DFT results

Formula; Symmetry; System; Method; Remark; Result
amorphous SiO2 with 4.1 OH per nm²; -; "band of the Si-H stretch of SiH3 bonded to O (the higher in wavenumber of 2 such; one mode per cell) at the reacting site before the step O-H* + O-SiH3* → (O)2SiH2* + H2 (earlier: SiH3(NiPr2) binds at O-H and loses NiPr2 as HNiPr2), 1.5 nm² cell"; GGA-PBEsol; "such values missed their lab check in r2SCAN+rVV10; one small patch, and a learned potential made the glass"; ω_harm 2174 cm-1
Si(001)-2×1 with all other surface sites capped by H; -; band of the wag of SiH2 bonded to Cl and Ge (one mode per cell) at the reacting site after the step SiH2Cl2(g) → SiH2Cl* + Cl* (at neighbouring atoms of two dimers in one row (bare Ge and bare Ge)), 2.4 nm² cell; GGA-PBEsol; the product may have lower forms; ω_harm 757 cm-1
β-Si3N4(0001) with 6.0 NH2 and 6.0 NH per nm²; -; "band of the rock of CH3 bonded to Si (mixed with the antisymmetric Si-C stretch of CH3 bonded to Si; the 2nd highest in wavenumber of 3 such; 2 modes per cell) at the reacting site after the step N-H* + SiMe3Cl → N-SiMe3* + HCl, 1.5 nm² cell"; GGA-PBEsol; "such values missed their lab check in r2SCAN+rVV10; the product may have lower forms"; harmonic freq. (intensity-weighted avg.) 756 cm-1
m-HfO2; -; complex formed by a Si substitutional on Hf and the O self-interstitial, charge 0, at a 4-fold site of O, C1 symmetry, local vibrational mode: the highest of 2, mainly a stretch of O-O; HSE06 at r2SCAN's lattice; its lab check passed, but had no case like this; harmonic vibrational wavenumber 1087 cm-1
clean Si0.75Ge0.25(001)-2×1; -; band of the umbrella of GeH3 bonded to Si (one mode per cell) at the reacting site after the step GeH4(g) → GeH3* + H* (at the two atoms of one dimer (bare Si and bare Si)), 2.4 nm² cell; rev-vdW-DF2; the product may have lower forms; ω_harm 745 cm-1
4H-SiC; P63mc; interstitial B, 4H polytype, charge +3, C3v symmetry, local vibrational mode: the highest of 2, in a phonon gap; HSE06 at r2SCAN's lattice; its lab check passed, but had no case like this; harmonic vibrational wavenumber 666 cm-1
(0001)-oriented α-Al2O3 with a hydroxylated surface (15.3 bridging OH sites/nm²); -; "band of the bend of OH bonded to two Al (the 2nd highest in wavenumber of 4 such; 2 modes per cell) at the reacting site before the step O-H* + O-MoF5* → (O)2MoF4* + HF (earlier: MoF6 binds at O-H and loses F as HF), 1.4 nm² cell"; r2SCAN+rVV10; such values missed their lab check in r2SCAN+rVV10; "harmonic freq. (intensity-weighted avg.) 867 cm-1; harmonic freq. (deuterated, H → D) 666 cm-1"